wurtzite AlN alloyed with Sc at 37.5% of the cation sites, stress-free, Al30Sc18N48 SQS supercell, one configuration, monodomain | LDA | e33: 3.02 C m⁻² | e31: -0.84 C m⁻² | e15: -0.24 C m⁻² | effective piezoelectric stress coefficient e31,f of a clamped film: -3.48 C m⁻²
wurtzite AlN with 8.33% Zn and 8.33% Sn on the cation sublattice, stress-free, Al40Zn4Sn4N48 SQS supercell, one configuration, monodomain | PBEsol (remark: not checked against measurements) | e33: 1.62 C m⁻² | e31: -0.66 C m⁻² | e15: -0.38 C m⁻² | effective piezoelectric stress coefficient e31,f of a clamped film: -1.18 C m⁻²
wurtzite AlN alloyed with Sc at 27.1% of the cation sites, film orientation (0001), -1% biaxial strain, single quasi-random Al35Sc13N48 supercell, mono-domain | LDA (remark: not checked against measurements) | e33: 2.14 C m⁻² | e31: -0.79 C m⁻² | e15: -0.36 C m⁻² | effective piezoelectric stress coefficient e31,f of a clamped film: -1.98 C m⁻²
wurtzite ZnO alloyed with Be at 25% of the cation sites, stress-free, Zn36Be12O48 SQS supercell, one configuration, monodomain | PBEsol (remark: not checked against measurements; functionals disagree widely) | e33: 1.06 C m⁻²